DFT results

With r2SCAN+rVV10, harmonic, we obtain for ScHf3Zr2CuTe2 (space group Pnma) a root-mean-square displacement of Te along one axis at 298 K by r2SCAN with dispersion forces of 0.079 Å.